Calculated properties

Calculations on the reaction O-GaMe2* + glycol → O-GaMe(OCH2CH2OH)* + CH4 (co-reactant's ligand exchange; following O-H* + GaMe3 → O-GaMe2* + CH4; the grafted Ga is bonded to one O and one OH of the surface) on (101) face of α-cristobalite (SiO2) bearing 4.9 single silanols (≡Si–OH) per square nanometre (simulation cell of area 1.63 nm²) with transition-state theory on HSE06-D3(BJ)//r2SCAN+rVV10 with a ωB97M-V cluster correction (remark: r2SCAN+rVV10 missed its lab check on barriers) yield a base-10 logarithm of the forward reaction rate constant (s⁻¹) from the adsorbed complex at 100 °C of -6.0, a base-10 logarithm of the forward reaction rate constant (s⁻¹) from the adsorbed complex at 200 °C of -2.2, a base-10 logarithm of the forward reaction rate constant (s⁻¹) from the adsorbed complex at 300 °C of 0.3 and a base-10 logarithm of the forward reaction rate constant (s⁻¹) from the adsorbed complex at 400 °C of 2.1.